DFT results

| Formula | Symmetry | Case | Functional | Remark | Result |
|---|---|---|---|---|---|
| interstitial H near the interface of amorphous HfO2 on monolayer MoS2 | - | 0.5 Å into the amorphous HfO2 from interface 2, bonded to 1 O at charge +1, bonded to 1 S at charge -1 | r2SCAN+rVV10 | one site in one model; one charge is only metastable; the same calculation in HSE06 missed its lab check | thermodynamic charge transition level ε(+1/-1) relative to the valence band maximum of monolayer MoS₂ 2.62 eV |
| Ni₃Si | Pm-3m | vacancy-mediated yttrium diffusion, Ni-site substitutional–vacancy pair, vacancy also on the Ni site | PBEsol on r2SCAN geometries | not checked against measurements; activation energies built on it missed their lab check | barrier to long-range 3D migration 2.04 eV; highest transition-state energy among the impurity hops, referenced to the ground-state impurity–vacancy complex 2.04 eV |
| GaAs | F-43m | Si substituting for As at the Ga core of the full 60° dislocation, Burgers vector 1/2⟨110⟩, line along ⟨110⟩, glide plane (111), core structure: glide set, with a 5/7 ring and a single period, one defect per 16.0 Å of line | HSE06 on r2SCAN geometries | not checked against measurements | thermodynamically stable defect charge state at the core, midgap Fermi level -1 e; equilibrium charge state q in the bulk for EF = E_VBM + Eg/2 -1 e |
| bare Mo(110) | - | band of the C-H stretch of CH3 bonded to In and Mo (the higher in wavenumber of 2 such; one mode per cell) at the reacting site after the step InMe3 → InMe2* + Me*, 1.1 nm² cell | PBEsol | not checked against measurements; the product may have lower forms | IR intensity per cell with the field normal to the surface 1.7 km/mol |
| Fe3 cluster on Rh(111) | - | lowest-energy isomer identified, without surface reaction | RPBE | the same calculation in r2SCAN+rVV10 missed its lab check | Eb/n relative to isolated adatoms (positive = attractive) 0.17 eV; energy cost of splitting off one atom as an isolated adatom 0.37 eV; E_form per atom (vs. bulk metal) 0.53 eV; average energy per atom needed to remove all atoms of the cluster from the surface to vacuum as free atoms 3.73 eV |
| single He atom inserted into amorphous TiN | - | in one cell, at the most stable site, with nearby atoms Ti 2.08, N 2.34, N 2.36, Ti 2.40, Ti 2.53 Å away | r²SCAN | a learned potential made the glass | He vib. freq. (lowest of 3, fixed host) 288 cm⁻¹; partial-Hessian vibrational frequency (only the He atom displaced, middle of three modes) 444 cm⁻¹; highest of the three He vibrational frequencies with host atoms fixed 498 cm⁻¹ |
| alpha-Al₂O₃ | R-3c | (N_O–Ga_Al) defect complex, charge 0, spin 1/2, about C1 symmetry, nucleus: Al with 5 O at 1.84 to 2.02 Å and 1 N at 2.03 Å, 2.03 Å from the atom with the most spin | HSE06 | the isotropic part lacks core polarization | isotropic hyperfine parameter a for ²⁷Al 2.81 MHz; ²⁷Al dipolar hyperfine coupling b (A∥ = a_iso + 2b) 3.60 MHz |
| bulk CuCl2 | C2/m | etch reaction CuCl2(s) + 2 CH3COOH(g) → Cu(CH3COO)2(g) + 2 HCl(g) | rev-vdW-DF2//r2SCAN+rVV10 | only r2SCAN+rVV10 has a lab check's verdict | overall energy of reaction per atom etched 1.84 eV |
| clean Pt(111) | - | ordered monolayer of the amine C12H27N (R-NH2 → RNH2*, R = dodecyl), areal density 3.75 nm⁻², 1-molecule supercell | rev-vdW-DF2 | not checked against measurements | ΔE_rxn per molecule (vs uncoated surface + gas, negative if favourable) -2.07 eV; energy change per unit area on reaction of the gas with the uncoated surface (negative if energy is released) -7.7 eV/nm²; bare-substrate work function 5.99 eV |
| a-InZnO (In:Zn = 2:1) | - | O atom (bonded to 2 In and 2 Zn; 2.06 Å from the defect) at interstitial H (charge -1; as a hydroxyl; nearest metals In at 2.4 Å, In at 2.6 Å, Zn at 2.7 Å, Zn at 2.7 Å and In at 2.8 Å) | LAK on r2SCAN geometries | such values missed their lab check; a learned potential made the glass; it may ionize in a larger cell; metals trap two of the electrons, and in HSE06 such forms are almost never as stable as charge +1 | C_Q (e²qQ/h) of ¹⁷O 2.41 MHz |
| adsorbed H₂ on Ru(0001) with preadsorbed F at 11.8 atoms/nm² | - | simulation cell of 1.02 nm² in the surface plane | rev-vdW-DF2 | - | d(H–H) in the adsorbate 0.75 Å |
| gas-phase ligand-exchange reaction SiH₂I₂ + TiCl₄ → SiHClI₂ + TiHCl₃ | - | - | ωB97M-V//ωB97X-D3(BJ) | not checked against measurements | enthalpy of reaction at 298 K 71.6 kJ/mol; ΔG_rxn (100 °C, 1 bar) 63.8 kJ/mol; ΔG_rxn (200 °C, 1 bar) 61.7 kJ/mol; ΔG_rxn (300 °C, 1 bar) 59.6 kJ/mol; ΔG_rxn (400 °C, 1 bar) 57.5 kJ/mol |
| In-Ga-Zn oxide (amorphous, 3:2:1 metal atomic ratio) | - | Zn atom (bonded to 4 O; 3.68 Å from the defect) at interstitial H (charge -1; as a hydroxyl; nearest metals In at 2.6 Å, Ga at 2.6 Å, In at 2.6 Å, In at 2.6 Å and Ga at 2.9 Å) | HSE06 on r2SCAN geometries | such values missed their lab check; a learned potential made the glass; it may ionize in a larger cell; metals trap two of the electrons, and in HSE06 such forms are almost never as stable as charge +1 | ⁶⁷Zn C_Q 18.7 MHz |
| 1T-ZrS₂ monolayer, free-standing, with adjacent upper-face and lower-face S vacancies at minimum separation and one V atom | - | adsorption configuration, supercell of 46 atoms excluding the adatom | HSE06+rVV10 on r2SCAN+rVV10 geometries | - | absolute HOMO level on the vacuum scale, atom side -5.35 eV; E_LUMO vs. vacuum level on the side with the atom -4.84 eV |
| beta-Ga2O3 | C2/m | Ca on Ga's site next to a vacancy of O, on the O site with 3 Ga neighbours at a mean 1.91 Å and the Ga site with 6 O neighbours at a mean 2.00 Å, net spin 1 μB at charge 0 and 0 μB at charge -1, in a metastable form at charge -1 | r²SCAN | one charge is never the lowest (negative U); such barriers missed their lab check, and real ones can be far lower | classical thermal barrier for electron capture from the 1D configuration-coordinate model, starting charge state 0 0.04 eV; Marcus barrier height for electron trapping at the defect with charge 0 0.05 eV |
| Cu | Fm-3m | Co-Ti complex formed by replacing two Cu atoms with one Co and one Ti, periodic simulation cell of 108 sites | r²SCAN | not checked against measurements; the functionals find different magnetic states; a lower filling of the d orbitals may be missing; only an order of magnitude, with no vibrational entropy | log₁₀ Keq for the pairing reaction X + Y ⇌ XY at 100 °C (dilute limit, concentrations normalized per host atom) 3.2; log₁₀ Keq for the pairing reaction X + Y ⇌ XY at 400 °C (dilute limit, concentrations normalized per host atom) 2.3 |
| HfO₂/SiO₂ on a (001)-oriented silicon substrate | - | Hf atom (bonded to 6 O at 1.95 to 2.34 Å; 2.5 Å from the defect's centre; 0.6 Å into the amorphous HfO2 from the SiO2/HfO2 interface nearest the channel's upper face) at an O vacancy (charge +2; 1.6 Å into the amorphous HfO2 from the SiO2/HfO2 interface nearest the channel's upper face) in a stack | HSE06 ΔSCF | atoms' shifts narrowly missed their lab check; one small model of the interface; includes a wider rearrangement of the stack; atoms move off their sites; the defect has rebonded away from its first site; a final state kept from drawing electrons into an empty level; the frozen core made Hf's shifts 21% too large in test molecules | ΔBE(Hf 4f) vs. the interior mean of defect-free amorphous HfO₂ 0.10 eV |
| reaction Ir(EtCp)(cod)* → Ir(cyclo[C(CHCH3)CHCHCHCH])(cod)* + H* on Ir(111) precovered with 3.7 CO per nm² | - | 1.61 nm² cell, cod: 1,5-cyclooctadiene | RPBE//rev-vdW-DF2 | it binds differently on the clean surface | coverage-induced shift of the transition-state energy from its clean-surface value, both relative to the gas phase 0.09 eV |
| reaction Sc(MeCp)3* → Sc(MeCp)2* + (MeCp)* on Al/Sc-terminated Al3Sc(111) precovered with 6.9 H per nm² | - | simulation cell of 2.03 nm² in the surface plane | harmonic transition-state theory on RPBE//rev-vdW-DF2 | the surface itself rearranges; the barrier may be too high, as the path starts above the reactants' lowest state; the search may have missed a lower arrangement of the layer; no saddle was found on the path; may be too fast, as any rise to the separated fragments isn't counted; the reactant is unbound in this method, so this means little | log10(k1/s⁻¹), forward step, T = 200 °C 5.8; log10(k1/s⁻¹), forward step, T = 300 °C 7.1; log10(k1/s⁻¹), forward step, T = 400 °C 8.1 |
| adsorbate-free hexagonal La₂O₃(0001) | - | band of the antisymmetric Si-C stretch of CH3 bonded to Si (mixed with the rock of CH3 bonded to Si; 2 modes per cell) at the reacting site after the step SiMe3(NMe2) → SiMe3* + NMe2*, lateral cell size 1.2 nm² | PBEsol | not checked against measurements; the product may have lower forms; rough, from few k-points | infrared intensity per cell, sum of the two in-plane polarizations 2.1 km/mol |
| a-GaZnO (Ga:Zn = 1:5) | - | Zn atom (bonded to 4 O; 3.73 Å from the defect) at interstitial H (charge +1; as a hydroxyl; nearest metals Zn at 2.3 Å, Zn at 2.3 Å, Zn at 2.5 Å, Zn at 2.6 Å and Zn at 2.6 Å) | LAK on r2SCAN geometries | such values missed their lab check; a learned potential made the glass; the sign means little, as η is near 1 | ⁶⁷Zn C_Q 30.4 MHz |
| polar orthorhombic (Pca21) ZrO2 with Ti on 12.5% of the cation sites | - | clamped to the polar phase's (001) plane at -2% biaxial strain, in its own lowest orientation, one quasi-random Zr28Ti4O64 cell | HSE06 on r2SCAN+rVV10 geometries | not checked against measurements | ΔE vs. polar Pca21 film -16.7 meV per formula unit |
| Aurivillius-phase Ta₂Bi₂SrO₉ | Cmc2₁ | Au_Bi, each chemical potential set to the energy per atom of the pure element | r2SCAN with HSE06 band edges | not checked against measurements | formation energy with the Fermi level at midgap 3.88 eV; thermodynamically stable charge state at EF = E_VBM + Eg/2 0.00 e |
| initially bare monoclinic HfO2(-111), after replacing 6.9 O per nm² by 2 Br each | - | 1.31 nm² cell | HSE06//r2SCAN+rVV10 | a rebuilt layer, which a real surface needn't reach | vacuum-referenced VBM of the slab's upper half -7.96 eV; CBM of the slab's upper half vs. vacuum -4.37 eV |
| (0001)-oriented wurtzite Ga₀.₆₇Sc₀.₃₃N between short-circuited hafnium-terminated HfN(111) electrodes | - | 8 cation monolayers, zigzag-chain minority-cation order, rs-HfN epitaxially strained to the film, single-domain state | r2SCAN+rVV10 | not checked against measurements; an interface reacted; sensitive to the k-mesh | E⊥ in the film (normal to the film plane, negative if opposing P) -1.6 MV/cm |
| the aqueous oxidation of the Si-Ge bond of SiH2(GeH3)-GeH3 (a cluster model of SiGe) by HO2⁻ | - | no further explicit waters, etchant at 1 mol/L, multistep oxidation | LC-ωPBE-D3(BJ)/SMD//B3LYP-D4 | this method missed its lab check; with so few waters the separated reactants lie too high, so the etchant seems too reactive | Gibbs free energy of the reactant complex relative to the separated reactants at 25 °C 25.2 kJ/mol; Gibbs free energy of the intermediate (adduct) relative to the separated reactants at 25 °C -1.4 kJ/mol; ΔG(isolated reactants → TS2) at 25 °C (Ge-O forms while Si-Ge and O-O break in TS2) 42.3 kJ/mol; Gibbs energy ΔG of the post-reactive complex relative to the reactants at infinite separation (25 °C) -419.4 kJ/mol |
| gas-phase protolysis SiI(CH₃)₂(N(CH₃)₂) + HI → SiI₂(CH₃)(N(CH₃)₂) + CH₄ | - | - | ωB97X-D3(BJ) | - | ΔS_rxn at 298 K and 1 bar -2.1 J/(mol K); zero-point energy difference (products minus reactants) 8.8 kJ/mol |
| 2H-MoTe₂ | - | Ca_Mo | HSE06 | a charge may not be stable; a lower state may be missing | trap level Et − Ev (3-/2-) 1.19 eV; trap depth Ec − Et (3-/2-) 0.02 eV |
| a-InGaO (In:Ga = 1:1) | - | O atom (bonded to 1 In and 2 Ga; 3.70 Å from the defect) at two interstitial H from a split H2 (charge 0; as one H on metal and a hydroxyl; the metals nearest to either H are In at 1.8 Å, Ga at 2.3 Å, In at 2.7 Å, In at 2.7 Å and In at 2.8 Å) | r²SCAN | not checked against measurements; a learned potential made the glass; with the core hole its sign may differ | O 1s binding energy shift in the initial-state approximation, relative to the O mean in the pristine film 0.83 eV; initial-state O 1s core-level binding energy shift relative to the same atom in the defect-free structure 0.18 eV |
| NbC | Fm-3m | vacancy-mediated iridium diffusion, Nb-site substitutional–vacancy pair, vacancy also on the Nb site | optB86b-vdW on r2SCAN geometries | not checked against measurements; activation energies built on it missed their lab check | barrier to long-range 3D migration 4.20 eV; highest transition-state energy among the impurity hops, referenced to the ground-state impurity–vacancy complex 2.31 eV |
| reaction Al(CH3CH(CH2)CH3)3* → Al(CH3CH(CH2)CH3)2* + CH3CH(CH2)CH3* on Al-terminated RuAl(100) precovered with 1.9 Me-amd per nm² | - | 1.61 nm² cell, Me-amd: N,N'-dimethylacetamidinate | harmonic transition-state theory on r2SCAN+rVV10//rev-vdW-DF2 | the same calculation in rev-vdW-DF2 missed its lab check on clean surfaces' barriers; the barrier may be far too high, as the path may not begin at the reactant's lowest pose; the saddle has no imaginary mode on a rigid slab; any barrier to entering the layer is left out; may be too fast, as any rise to the separated fragments isn't counted | log10(reaction probability per collision from the gas) at 300 °C, site blocking by the layer ignored -1.5 |
| a single Sb adatom on monolayer WS2 | - | - | r2SCAN+rVV10 | this method missed its lab check on barriers; the search for paths was incomplete | surface migration energy by the hopping mechanism, easiest direction 0.010 eV |